Task: estimate the B2GP-PLYP-D3(BJ)//ωB97X-D3(BJ) result for WHCl₄⁺ formation from gas-phase WH₂Cl₄ (e⁻ + WH₂Cl₄ → WHCl₄⁺ + H + 2e⁻) (remark: not checked against measurements).
Answer: 0 K thermochemical threshold energy 9.97 eV

Q: What does B2GP-PLYP-D3(BJ)//ωB97X-D3(BJ) give for dissociative electron capture by gaseous Co(CO)₃ to form the Co(CO)₂⁻ anion and neutral CO (remark: not checked against measurements; spin-contaminated; a ground state's spin is unsure)?
A: The 0 K thermochemical threshold energy is 0.77 eV.

Q: What does B2GP-PLYP-D3(BJ)//ωB97X-D3(BJ) give for the gas-phase dissociative electron attachment e⁻ + AsH2(NHMe) → AsH(NHMe)⁻ + H (remark: not checked against measurements)?
A: The 0 K thermochemical threshold energy is 2.02 eV.

Q: What does PBE0-D3(BJ)//ωB97X-D3(BJ) give for YCl₂(AsH₃)⁺ formation from gas-phase YCl₃(AsH₃) (e⁻ + YCl₃(AsH₃) → YCl₂(AsH₃)⁺ + Cl + 2e⁻) (remark: not checked against measurements)?
A: The 0 K thermochemical threshold energy is 11.23 eV.

Task: estimate the PBE0-D3(BJ)//ωB97X-D3(BJ) result for the gas-phase dissociative electron attachment e⁻ + Si(CH2SiMe3)(OMe)3 → Si(OMe)3⁻ + CH2SiMe3 (remark: not checked against measurements).
Answer: 0 K thermochemical threshold energy 2.76 eV

Task: estimate the CCSD(T)//ωB97X-D3(BJ) result for dissociative electron attachment to gas-phase Mo(O)H yielding O⁻ and MoH (remark: not checked against measurements; some of this molecule's thresholds have a large triples correction).
Answer: 0 K thermochemical threshold energy 4.59 eV

Task: estimate the r2SCAN-D4//ωB97X-D3(BJ) result for the gas-phase dissociative electron attachment e⁻ + Ni(CO)2(CNMe) → Ni(CO)(CNMe)⁻ + CO (CNMe: methyl isocyanide) (remark: not checked against measurements; the double hybrid and the other functionals disagree).
Answer: 0 K thermochemical threshold energy 1.12 eV

Q: What does PBE0-D3(BJ)//ωB97X-D3(BJ) give for the gas-phase dissociative electron attachment e⁻ + MoO2Cl2(NMe3) → MoOCl2(NMe3)⁻ + O (remark: not checked against measurements)?
A: The 0 K thermochemical threshold energy is 4.45 eV.

Q: What does ωB97M-V//ωB97X-D3(BJ) give for the gas-phase dissociative ionization e⁻ + Zr(NMe2)2(OH) → Zr(NMe2)2 + OH⁺ + 2 e⁻ (remark: not checked against measurements; a ground state's spin is unsure; spin-contaminated)?
A: The 0 K thermochemical threshold energy is 18.57 eV.

Q: What does CCSD(T)//ωB97X-D3(BJ) give for the gas-phase dissociative ionization e⁻ + FCN → CF + N⁺ + 2 e⁻ (parent molecule: cyanogen fluoride)?
A: The 0 K thermochemical threshold energy is 21.63 eV.

Q: What does B2GP-PLYP-D3(BJ)//ωB97X-D3(BJ) give for dissociative ionization of gaseous CH₂Cl₂ into CHCl₂ + H⁺ + 2 e⁻ by electron impact (remark: this method's mean absolute error is over its lab check's limit)?
A: The 0 K thermochemical threshold energy is 17.55 eV.

Task: estimate the PBE0-D3(BJ)//ωB97X-D3(BJ) result for the dissociative (e,2e) ionization of gas-phase Mo(PH₃) to Mo⁺ and neutral PH₃ (remark: not checked against measurements; a species has a lower, rearranged form).
Answer: 0 K thermochemical threshold energy 7.42 eV

Q: What does ωB97M-V//ωB97X-D3(BJ) give for the gas-phase dissociative ionization e⁻ + BF3(py) → BF2(py) + F⁺ + 2 e⁻ (py: pyridine) (remark: not checked against measurements)?
A: The 0 K thermochemical threshold energy is 23.18 eV.

Task: estimate the B2GP-PLYP-D3(BJ)//ωB97X-D3(BJ) result for dissociative ionization of gaseous SnH₃Cl into SnH₃ + Cl⁺ + 2 e⁻ by electron impact (remark: not checked against measurements).
Answer: 0 K thermochemical threshold energy 16.81 eV

Q: What does CCSD(T)//ωB97X-D3(BJ) give for the gas-phase ion-pair formation e⁻ + BHEt2 → BHEt⁺ + C2H5⁻ + e⁻ (remark: not checked against measurements)?
A: The 0 K thermochemical threshold energy is 11.37 eV.

Task: estimate the r2SCAN-D4//ωB97X-D3(BJ) result for the gas-phase ion-pair formation e⁻ + MoO2(NEtMe) → MoO(NEtMe)⁺ + O⁻ + e⁻ (remark: not checked against measurements).
Answer: 0 K thermochemical threshold energy 12.51 eV

Q: What does ωB97M-V//ωB97X-D3(BJ) give for the gas-phase dissociative ionization e⁻ + PbMe → Pb + CH3⁺ + 2 e⁻ (remark: not checked against measurements; an atom's spin-orbit lowering may be too small)?
A: The 0 K thermochemical threshold energy is 11.36 eV.

Q: What does CCSD(T)//ωB97X-D3(BJ) give for dissociative electron capture by gaseous CoCl₂(PH₃) to form the CoCl₂⁻ anion and neutral PH₃ (remark: not checked against measurements)?
A: The 0 K thermochemical threshold energy is -1.82 eV.

Task: estimate the r2SCAN-D4//ωB97X-D3(BJ) result for ion-pair production in the gas phase (e + SiFCl₂I → SiFClI⁺ + Cl⁻ + e) (remark: not checked against measurements).
Answer: 0 K thermochemical threshold energy 8.91 eV

Task: estimate the CCSD(T)//ωB97X-D3(BJ) result for the gas-phase ion-pair formation e⁻ + ZrF2(NMe2) → ZrF(NMe2)⁺ + F⁻ + e⁻ (remark: not checked against measurements).
Answer: 0 K thermochemical threshold energy 9.78 eV

Task: estimate the B2GP-PLYP-D3(BJ)//ωB97X-D3(BJ) result for the gas-phase dissociative ionization e⁻ + GaCl(NEt2) → GaCl + NEt2⁺ (rearranged) + 2 e⁻ (remark: not checked against measurements).
Answer: 0 K thermochemical threshold energy 5.99 eV

Q: What does r2SCAN-D4//ωB97X-D3(BJ) give for the gas-phase dissociative electron attachment e⁻ + Nb(NEt2) → Nb⁻ + NEt2 (remark: not checked against measurements; an atom's spin-orbit lowering may be too small)?
A: The 0 K thermochemical threshold energy is 2.82 eV.

Task: estimate the r2SCAN-D4//ωB97X-D3(BJ) result for the gas-phase ion-pair formation e⁻ + InMe(OH)2 → In(OH)2⁻ + CH3⁺ + e⁻ (remark: not checked against measurements).
Answer: 0 K thermochemical threshold energy 10.22 eV

Q: What does ωB97M-V//ωB97X-D3(BJ) give for the gas-phase dissociative electron attachment e⁻ + TiCpF2 → TiCpF⁻ + F (remark: not checked against measurements; a ground state's spin is unsure)?
A: The 0 K thermochemical threshold energy is 5.82 eV.